First-principles data

La3Cu4P4 [Immm], neutral phosphorus vacancy defect (5-fold site), 33 atoms per supercell / r²SCAN / mean radial shift ⟨Δr⟩ of the defect's first neighbours (negative if inward) -0.081 Å / maximum host-atom displacement Δr_max 0.173 Å